crystal, case, theory, remark, ΔWF upon coating [eV]
(111) face of bare copper, "ordered monolayer of the phosphonic acid C12H27O3P (R-PO(OH)2 → RPO3H* + ½ H2, R = dodecyl), 1-molecule cell, 3.64 molecules/nm²", BEEF-vdW on rev-vdW-DF2 geometries, this kind of calculation missed its lab check; such changes were mostly too negative, -0.85